[r²SCAN+rVV10] Hf3Pt3Ge2C in I-4m2, No. 119: ΔH_f = -0.55 eV per atom
[SCAN+rVV10] SnReS4 in Cm, No. 8: ΔH_f = -0.26 eV per atom